Calculated properties

Formula  System  Functional  Remark  Result
clean (100) surface of tungsten  one impact of a neutral 15 eV He atom, incident along the normal, on a line that passes 1.19 Å from W at the top and 1.11 Å from W 1.5 Å below the top, slab at 0 K, at the moment of the greatest force on the projectile  r²SCAN molecular dynamics  one trajectory, not a mean  instantaneous force on the projectile 35.9 eV/Å; nearest-neighbour projectile–W separation dNN 1.22 angstrom; depth of the projectile relative to the highest host atom (positive below, negative above) -0.07 angstrom; kinetic energy carried by the projectile 4.17 eV
bare monoclinic HfO₂(-111) slab  one impact of a neutral 5 eV F atom, incident along the normal, on a line that passes 0.80 Å from O 1.2 Å below the top and 1.59 Å from Hf 1.2 Å below the top, slab at 0 K, at the moment of the greatest force on the projectile  r²SCAN molecular dynamics  one trajectory, not a mean  instantaneous force on the projectile 13.5 eV/Å; nearest-neighbour projectile–O separation dNN 1.67 angstrom; depth of the projectile relative to the highest host atom (positive below, negative above) 0.27 angstrom
(0001) plane of graphite  one impact of a neutral 42 eV Ar atom, incident along the normal, on a line that passes 0.08 Å from C at the top and 1.36 Å from C at the top, slab at 0 K, at the moment of the greatest force on the projectile  r²SCAN molecular dynamics  one trajectory, not a mean  instantaneous force on the projectile 42.8 eV/Å; nearest-neighbour projectile–C separation dNN 1.31 angstrom; depth of the projectile relative to the highest host atom (positive below, negative above) -0.98 angstrom; kinetic energy carried by the projectile 14.13 eV
Si(100)-(2×1):H with one H per dimer Si atom  one impact of a neutral 25 eV Ar atom, incident along the normal, on a line that passes 1.92 Å from Si 1.2 Å below the top and 0.14 Å from Si 2.5 Å below the top, slab at 0 K, at the moment of the greatest force on the projectile  r²SCAN molecular dynamics  one trajectory, not a mean  instantaneous force on the projectile 26.5 eV/Å; nearest-neighbour projectile–Si separation dNN 1.60 angstrom; kinetic energy carried by the projectile 5.22 eV
clean (111) surface of platinum  one impact of a neutral 14.3 eV Xe atom, at peak projectile force in an impact at 45° to the surface normal on a slab at 0 K, incoming line at perpendicular distances of 0.70 and 1.57 Å from two uppermost Pt atoms  r²SCAN molecular dynamics  one trajectory, not a mean  instantaneous force on the projectile 27.1 eV/Å; nearest-neighbour projectile–Pt separation dNN 1.96 angstrom; depth of the projectile relative to the highest host atom (positive below, negative above) -1.56 angstrom; kinetic energy carried by the projectile 4.35 eV
bare Ru(0001)  one impact of a neutral 35 eV Ar atom, incident along the normal, aimed at a point 0.1 Å from the middle of the widest gap between the top atoms, on a line that passes 1.46 Å from Ru at the top and 1.58 Å from Ru at the top, slab at 0 K, at the moment of the greatest force on the projectile  r²SCAN molecular dynamics  one trajectory, not a mean  instantaneous force on the projectile 28.1 eV/Å; nearest-neighbour projectile–Ru separation dNN 1.67 angstrom; depth of the projectile relative to the highest host atom (positive below, negative above) -0.65 angstrom; kinetic energy carried by the projectile 14.88 eV